| Formula | Space group | Case | Method | Remark | Result | experiment |
|---|---|---|---|---|---|---|
| SnSrTi2O6 | P4/mmm | - | DFT-r2SCAN | doubtful | electron effective mass 0.64 m_e | - |
| Hf2 S3 Se1 | Cm | at the lattice parameters of Mo2S3Se | PBE+D3(BJ) | - | electronic DOS in a window of about ±0.2 eV centered on the Fermi energy 0.359 states/eV per atom | - |
| InGaAl2O6 | Cm | -3% biaxial strain in the (010) plane, other dimensions held | SevenNet-0 (machine-learned potential) | without LO-TO splitting | maximum zone-center phonon frequency (no LO-TO splitting) 814 cm^-1 | - |
| Zr4CN3 | Pm-3m | +2.4% biaxial strain in the (001) plane | r2SCAN+D3(BJ)-ATM+SOC | - | electronic DOS in a window of about ±0.2 eV centered on the Fermi energy 0.288 states/eV per atom | - |
| WMoCo6 | P-6m2 | -1.5% uniaxial strain along [11-20] | DFT-PBE | - | net spin moment 0.23 μB/atom | - |
| WC | F-43m | - | DFT-PBEsol | - | volumetric mass density 12.81 g/cc; average nearest-neighbor distance 2.020 Å; cell parameter a 4.666 Å; d_min(W–any atom) 2.020 Å | WC (P-6m2): density = 15.5 g/cm³ (ceramic, typical value) |
| Ga1 In3 O6 | R3 | - | DFT-PBEsol | doubtful | hole effective mass (harmonic mean over directions) 1.701 m_e | - |
| Cu2InScO4 | P-3m1 | - | DFT-PBE | - | calculated minimum direct band gap 0.969 eV | - |